Calculated properties

crystal, symmetry, case, method, remark, result
delafossite YCuO2, R-3m, -, "HSE06, with r²SCAN's spin-orbit correction", -, theoretical photodiode band gap 3.89 eV
RhAlO3, R3c, -, r2SCAN, -, compression modulus 247 GPa
Tc3H, R-3c, -, "r²SCAN, with independent particles", -, extinction coefficient κ of the film at a wavelength of 365 nm 4.62; index of refraction of the film at 365 nm 3.72
Bi2PtNiTiCa, I2_12_12_1, -, r2SCAN, -, compression modulus 89 GPa
Ru8Zn3Te19, Cmc2_1, -, "r²SCAN+rVV10 with the gap of HSE06, with independent particles", -, extinction coefficient κ of the film at a wavelength of 365 nm 2.31; index of refraction of the film at 365 nm 4.23
NiTa2O6, Pbcn, -, r²SCAN+U, without LO-TO splitting, maximum zone-center phonon frequency (no LO-TO splitting) 889 cm-1
MnLa3ON4, I4/mcm, -, HSE06, -, theoretical band gap 1.16 eV
IrZr, Cmcm, -, r2SCAN, -, ΔHf -0.97 eV atom⁻¹
TiCuNa2O4, C2/m, -, r²SCAN+U, -, maximum atomic magnetic moment μ_max 0.68 μ_B; saturation magnetisation μ_0M_s 0.00 T; min(E_non-FM) − EFM -1 meV per magnetic atom
Zn3CuNb2, P6_3/mmc, -, r2SCAN, the magnetic order is undecided, net magnetic moment μ 0.04 μB per atom
AuMo3Te3, P63/m, -, r²SCAN+rVV10, -, average volume per atom 25.2 Å^3/atom
Pd2I3Br, P-4, -, r2SCAN, -, ΔHf -0.30 eV atom⁻¹
3R-AlAgO2, -, "temperature: 300, carriers: electrons, doping: 19", r2SCAN, -, longitudinal modulus M passed to AMSET 259 GPa
GeS2, P42/nmc, temperature: 300, "Boltzmann equation in PET-MAD, on a structure that the potential relaxed and DFT didn't", -, "average lattice thermal conductivity at 300 K from the Boltzmann transport equation with a machine-learned potential 24.04 W/mK; BTE-calculated κ_latt in the direction of easiest heat flow at 300 K (ML interatomic potential) 35.83 W/mK; lattice thermal conductivity along the least conductive direction at 300 K (BTE, machine-learned potential) 0.47 W/mK; anisotropy factor κ_lat(max)/κ_lat(min) at T = 300 K from the BTE with MLIP force constants 76.79; Tr(κL)/3 of the isotope-pure crystal at 300 K from the phonon Boltzmann equation with an ML interatomic potential 25.22 W/mK; average phonon broadening relative to mode frequency at 300 K from the BTE with a machine-learning force field 0.80 %"
Zn2Si5P4H4, I-42d, -, r²SCANh, -, theoretical band gap 0.84 eV
FeMnN2, P-4m2, -, r2SCAN, -, theoretical band gap 0.00 eV